Simulation summary

DFT (PBE) run on Ba2ZrTiO6 (Fm-3m, no. 225), neutral point defect Vac_Ba, 40 atoms/cell (remark: doubtful) finished: net magnetic moment of the simulation cell (spin only) = 0.001 μ_B
DFT (PBE) run on Hf3ZrO8 (Pmm2, no. 25), neutral point defect Vac_Hf (site 1 of 2), 24 atoms/cell finished: net magnetic moment of the simulation cell (spin only) = 4 μ_B, largest on-site spin moment = 0.626 μ_B
DFT-LDA run on MgZnO2 (P3m1), neutral Zn vacancy (site 2 of 3), 36-atom cell (remark: doubtful: the moment doesn't fit the electron count, so bands are partly filled on this k-mesh) finished: net magnetic moment of the simulation cell (spin only) = 1.754 μ_B, largest on-site spin moment = 0.355 μ_B
DFT (PBE) run on Mg2GeSiN4 (Pc, no. 7), point defect O_N (site 3 of 4), site fraction 1/16 finished: net magnetic moment of the simulation cell (spin only) = 0.999 μ_B, largest on-site spin moment = 0.283 μ_B
DFT (PBE) run on 2H-molybdenum disulphide (P6_3/mmc, no. 194), point defect Fe_Mo, site fraction 1/8 finished: net magnetic moment of the simulation cell (spin only) = 2.001 μ_B, largest on-site spin moment = 1.769 μ_B
DFT-LDA run on 3C-germanium carbide, neutral point defect Li_i, 32 atoms/cell (remark: doubtful) finished: net magnetic moment of the simulation cell (spin only) = 0.001 μ_B, largest on-site spin moment = 0.000 μ_B
revPBE run on Hf3TiN4 (P-1, no. 2), substitutional vanadium on the Hf site (site 2 of 2), +1.5% (010) biaxial strain ({110} of the parent cubic lattice), 1 out of 12 replaced (remark: doubtful) finished: net magnetic moment of the simulation cell (spin only) = 1.26 μ_B
optB88-vdW run on MgZn2O3 (Cm, no. 8), point defect Cu_Zn (site 2 of 4), site fraction 1/12 finished: net magnetic moment of the simulation cell (spin only) = 1 μ_B, largest on-site spin moment = 0.572 μ_B
r2SCAN+rVV10 run on HZO (P-4m2, no. 115), neutral point defect Vac_Zr, 24 atoms/cell finished: net magnetic moment of the simulation cell (spin only) = 4 μ_B, largest on-site spin moment = 0.656 μ_B
PBE+D3(BJ) run on zinc-blende AlAs (F-43m), neutral As vacancy, 32-atom cell (remark: doubtful) finished: net magnetic moment of the simulation cell (spin only) = 0.342 μ_B, largest on-site spin moment = 0.017 μ_B
DFT (PBE) run on cotunnite-type strontium hydride (Pnma, no. 62), neutral point defect Li_i, 24 atoms/cell (remark: doubtful: the moment doesn't fit the electron count, so bands are partly filled on this k-mesh) finished: net magnetic moment of the simulation cell (spin only) = 0.750 μ_B, largest on-site spin moment = 0.030 μ_B
r2SCAN meta-GGA run on magnesium sulphide (P6_3mc, no. 186), neutral point defect Vac_Mg (site 3 of 4), 64 atoms/cell finished: net magnetic moment of the simulation cell (spin only) = 2 μ_B, largest on-site spin moment = 0.412 μ_B
r2SCAN+D4 run on demicheleite-(Br) (bismuth sulfide bromide), point defect Te_Br, 12.5% Te doping finished: net magnetic moment of the simulation cell (spin only) = 1 μ_B, largest on-site spin moment = 0.434 μ_B
LDA+U run on MgZn4O5 (Imm2, no. 44), point defect Fe_Zn (site 2 of 2), 12.5% Fe doping finished: net magnetic moment of the simulation cell (spin only) = 4.094 μ_B, largest on-site spin moment = 3.683 μ_B
DFT (PBEsol) run on MgHgS2 (R3m, no. 160), neutral point defect Vac_Mg, 28 atoms/cell (remark: doubtful: the moment doesn't fit the electron count, so bands are partly filled on this k-mesh) finished: net magnetic moment of the simulation cell (spin only) = 0.585 μ_B, largest on-site spin moment = 0.071 μ_B
DFT (PBEsol) run on TiSi5C6 (P3m1, no. 156), point defect P_Si (site 1 of 5), 6.67% P doping (remark: doubtful: the moment doesn't fit the electron count, so bands are partly filled on this k-mesh) finished: net magnetic moment of the simulation cell (spin only) = 0.800 μ_B, largest on-site spin moment = 0.152 μ_B
r2SCAN meta-GGA run on FeCr2O4 (Fd-3m), neutral Fe vacancy, 28-atom cell finished: net magnetic moment of the simulation cell (spin only) = 10 μ_B, largest on-site spin moment = 3.874 μ_B
DFT (PBE) run on Na5CoSO2 (P4/mmm, no. 123), neutral point defect Vac_O, 36 atoms/cell finished: net magnetic moment of the simulation cell (spin only) = 8.002 μ_B, largest on-site spin moment = 1.912 μ_B
PBE+D3(BJ) run on HfZrSnSe6 (P3m1, no. 156), point defect As_Se (site 6 of 6), site fraction 1/24 (remark: doubtful) finished: net magnetic moment of the simulation cell (spin only) = 0.321 μ_B, largest on-site spin moment = 0.029 μ_B
DFT (PBEsol) run on CdMnSeTe (Cm, no. 8), point defect Bi_Se, site fraction 1/8 finished: net magnetic moment of the simulation cell (spin only) = 1 μ_B, largest on-site spin moment = 3.961 μ_B
TPSS run on FePCl (Pmn2_1, no. 31), point defect S_Cl, 12.5% S doping finished: net magnetic moment of the simulation cell (spin only) = 1 μ_B, largest on-site spin moment = 0.672 μ_B
DFT (PBE) run on GaAl3O6 (R-3, no. 148), neutral point defect Vac_Al (site 2 of 2), 40 atoms/cell finished: net magnetic moment of the simulation cell (spin only) = 3 μ_B, largest on-site spin moment = 0.419 μ_B
DFT (PBE) run on Mg2Zn5O7 (R3m, no. 160), point defect Cu_Zn (site 5 of 5), site fraction 1/15 finished: net magnetic moment of the simulation cell (spin only) = 1 μ_B, largest on-site spin moment = 0.553 μ_B
r2SCAN meta-GGA run on SnGeSi2O8 (Pm, no. 6), point defect Bi_Sn, site fraction 1/4 finished: net magnetic moment of the simulation cell (spin only) = 1 μ_B, largest on-site spin moment = 0.175 μ_B
DFT (PBEsol) run on ε-iron monosilicide, point defect Co_Fe, 12.5% Co doping (remark: doubtful) finished: net magnetic moment of the simulation cell (spin only) = 1.003 μ_B
PBE+D3(BJ) run on ZnCd3O4 (P-43m, no. 215), neutral point defect Vac_Zn, 32 atoms/cell (remark: doubtful: the moment doesn't fit the electron count, so bands are partly filled on this k-mesh) finished: net magnetic moment of the simulation cell (spin only) = 1.822 μ_B, largest on-site spin moment = 0.254 μ_B
DFT (PBEsol) run on InAl2P3 (P3m1), neutral Al-on-P antisite (next to 1 Al and 3 In), 24-atom cell (remark: doubtful) finished: net magnetic moment of the simulation cell (spin only) = 0.153 μ_B, largest on-site spin moment = 0.015 μ_B
DFT (PBEsol) run on In2Ga2AlP5 (Cm, no. 8), point defect Mg_In (site 1 of 2), site fraction 1/6 (remark: doubtful) finished: net magnetic moment of the simulation cell (spin only) = 0.269 μ_B, largest on-site spin moment = 0.022 μ_B
HSEsol run on GeSi2 (P-3m1, no. 164), neutral point defect Vac_Si (next to 1 Ge and 3 Si), 24 atoms/cell (remark: doubtful) finished: net magnetic moment of the simulation cell (spin only) = 0.500 μ_B, largest on-site spin moment = 0.128 μ_B
PBEsol+D3 run on AlB5N3P3 (Cm, no. 8), neutral point defect Vac_N (site 2 of 3), 36 atoms/cell (remark: doubtful: the moment doesn't fit the electron count, so bands are partly filled on this k-mesh) finished: net magnetic moment of the simulation cell (spin only) = 0.830 μ_B, largest on-site spin moment = 0.144 μ_B
DFT (PBEsol) run on BST50 (P4mm, no. 99), point defect N_O (site 4 of 4), 4.17% N doping finished: net magnetic moment of the simulation cell (spin only) = 1.001 μ_B, largest on-site spin moment = 0.365 μ_B
rSCAN run on GeSiO4 (I-4, no. 82), point defect In_Si, site fraction 1/5 finished: net magnetic moment of the simulation cell (spin only) = 1 μ_B, largest on-site spin moment = 0.172 μ_B